Calculated properties

ZrCrGe (I4/mmm)
functional: DFT (PBEsol)
remark: not the ground state; doubtful
density of states within about 0.2 eV of the Fermi level: 0.679 states/eV per atom

trigonal Mg2Ti4CN (#164), -3% uniaxial deformation along [0001]
functional: rMS-RPBEl
density of states within about 0.2 eV of the Fermi level: 0.625 states/eV per atom
energy relative to the unstrained cell: 8.728 meV/atom
uniaxial stress, positive in tension: -6.160 GPa

In3Te (Imm2)
functional: DFT-LDA
density of states within about 0.2 eV of the Fermi level: 0.333 states/eV per atom
mean Fermi velocity: 8.964 10⁵ m/s

cubic Sn3CdS4 (#221), (001) plane strained biaxially by -0.8%
functional: revTPSS
density of states within about 0.2 eV of the Fermi level: 0.149 states/eV per atom